crystal, space group, theory, result
BaUTaO6, P-31c, r2SCAN+U, formation energy relative to the convex hull 35 meV per atom; density 7.08 g/cc
Ca2NiRh3Sb4, P-4m2, r²SCAN, lightness (L*) 73; a* coordinate in CIELAB color space 1; b* value 11; C* (CIELAB color) 12